We ran RPBE on RuSi in Pm-3m, no. 221 (in biaxial tension in (110), equal strains in the plane, free along its normal) (remark: not checked against measurements; in r2SCAN an instability sets in before the peak) and found that its first-peak true stress of the perfect crystal in biaxial tension is 22.0 GPa and its biaxial engineering strain ε_peak corresponding to the peak stress is 12 %.
When SiC in F-43m, no. 216 (in biaxial tension in (100), equal strains in the plane, free along its normal) is calculated with PBEsol (remark: not checked against measurements), the first-peak true stress of the perfect crystal in biaxial tension is 50.7 GPa and the biaxial engineering strain ε_peak corresponding to the peak stress is 26 %.